an extra O atom in amorphous Ti35Al15N50, in one cell, at the highest saddle of the easiest endless path, with nearby atoms Al 1.75, Al 1.81, Al 1.93, Al 2.18 Å away, without zero-point energy | r2SCAN (remark: not checked against measurements; the glass itself settled at a saddle, which makes this unsure; one hop may have a higher saddle; for H in metallic glasses such barriers are mostly above the measured ones; a learned potential made the glass) | activation energy for permeation per atom relative to triplet O₂ gas: -2.26 eV | energy barrier to diffusion E_diff: 3.34 eV
additional O atom in a-Zr₄₁Si₁₁N₄₈, mean over cells, without zero-point energy | RPBE on rescaled r²SCAN geometries (remark: not checked against measurements; leaves out a cell with no converged saddle; for H in metallic glasses such barriers are mostly above the measured ones; a learned potential made the glass) | activation energy for permeation per atom relative to triplet O₂ gas: -1.89 eV
additional O atom in a-ZrB₂, in one cell, at the highest saddle of the easiest endless path, with nearby atoms B 1.42, Zr 2.08, Zr 2.09, Zr 2.65 Å away, without zero-point energy | RPBE on rescaled r²SCAN geometries (remark: not checked against measurements; a cell of the glass isn't fully settled; the settled glass's own saddles weren't calculated, which makes the barrier unsure; for H in metallic glasses such barriers are mostly above the measured ones; a learned potential made the glass) | activation energy for permeation per atom relative to triplet O₂ gas: -0.56 eV | energy barrier to diffusion E_diff: 2.71 eV
additional Br atom in a-Ti₃₅Si₂₂N₄₃, mean over cells, without zero-point energy | RPBE on rescaled r²SCAN geometries (remark: not checked against measurements; a saddle's energy may be too low, if the glass itself settled; leaves out a cell with no converged saddle; for H in metallic glasses such barriers are mostly above the measured ones; a learned potential made the glass) | activation energy for permeation per atom relative to Br₂ gas: 4.80 eV
an extra F atom in amorphous Ta50Si20N30, in one cell, at the highest saddle of the easiest endless path, with nearby atoms Ta 2.11, Ta 2.17, N 2.31, N 2.37, Ta 2.40, Ta 2.48, Ta 2.65 Å away, without zero-point energy | r2SCAN (remark: not checked against measurements; for H in metallic glasses such barriers are mostly above the measured ones; a learned potential made the glass) | activation energy for permeation per atom relative to F₂ gas: -1.31 eV
additional S atom in a-Ti₄₂Si₈N₅₀, in one cell, at the highest saddle of the easiest endless path, with nearby atoms N 2.07, Si 2.14, Ti 2.29, Ti 2.55 Å away, without zero-point energy | RPBE on rescaled r²SCAN geometries (remark: not checked against measurements; a cell of the glass isn't fully settled; the settled glass's own saddles weren't calculated, which makes the barrier unsure; for H in metallic glasses such barriers are mostly above the measured ones; a learned potential made the glass) | activation energy for permeation per atom relative to triplet S₂ gas: 0.75 eV
an extra O atom in amorphous NbN, in one cell, at the highest saddle of the easiest endless path, with nearby atoms Nb 2.09, Nb 2.13, Nb 2.21, Nb 2.29, Nb 2.36 Å away, without zero-point energy | RPBE on rescaled r²SCAN geometries (remark: not checked against measurements; a cell of the glass isn't fully settled; the settled glass's own saddles weren't calculated, which makes the barrier unsure; for H in metallic glasses such barriers are mostly above the measured ones; a learned potential made the glass) | activation energy for permeation per atom relative to triplet O₂ gas: -0.89 eV | energy barrier to diffusion E_diff: 2.50 eV
additional H atom in a-W₂C, in one cell, at the highest saddle of the easiest endless path, with nearby atoms W 1.75, W 1.84, W 2.12 Å away, without zero-point energy | r2SCAN (remark: not checked against measurements; for H in metallic glasses such barriers are mostly above the measured ones; a learned potential made the glass) | activation energy for permeation per atom relative to H₂ gas: 0.83 eV | energy barrier to diffusion E_diff: 0.81 eV